crystal, symmetry, system, functional, remark, result
W3VS6Te2, Imm2, -, MACE-MPA-0 (machine-learned potential), doubtful: it includes the strain energy of another functional's geometry, formation energy -0.59 eV/atom
Mo4Ag3, Fmmm, -, HSE06, -, computed band gap 0.00 eV
Mn3FeCo4, P4/mmm, -, PBEsol+DMFT, -, largest lasting moment of a d shell in the paramagnet 3.158 μB; largest instantaneous moment of a d shell 3.408 μB
Y6As2SbBi3, C2/m, -, r2SCAN, -, shortest distance from As to its first shell of neighbours 2.939 Å; longest distance from As to its first shell of neighbours 2.985 Å
ScZrTaO6, P42nm, at 5 GPa, r2SCAN, -, lattice constant a 4.764 Å; lattice constant c 9.492 Å; density 6.369 g/cm³; mean distance to the nearest neighbour 2.006 Å; shortest distance from Zr to its first shell of neighbours 2.074 Å; longest distance from Zr to its first shell of neighbours 2.104 Å
Ga6NPAs4, Pm, -, MACE-MPA-0 (machine-learned potential), -, formation energy -0.28 eV/atom
LaPt12B6, R-3m, on the lattice of LaCo12B6, HSE06, -, computed band gap 0.00 eV
VMo2Si3C6, P3m1, +1% uniaxial strain along [1-100], mBEEF, -, volume 11.2 Å³/atom